DFT results

At the ωB97M-V/SMD//B3LYP-D4 level, the second activated complex formed as HCl splits the aluminum–nitrogen bond of AlCl2(H2O)-NHAl(OH)2(H2O) (a cluster mimicking AlN) in aqueous solution (3 further explicit waters, etchant at 1 mol/L, its parts already together, a path on which the metal first binds the new group; at this point: Al-N breaks) shows a Al-N Wiberg bond order (bond to the leaving group) of 0.10, an intrinsic atomic orbital charge on the central Al of 1.07 e and an intrinsic atomic orbital charge on the leaving N of -1.07 e.